1. mono-H-terminated Si(111), one H per top-layer Si, etch step (*Si)SiF3 → *SiF + SiF2(g) (SiF2 leaving), cell area 1.15 nm²: ωB97M-V//r²SCAN+rVV10 with a CCSD(T) cluster correction (remark: r2SCAN+rVV10 missed its lab check on desorption) ΔE_rxn (to separated products) 2.22 eV, E_des(product) 0.24 eV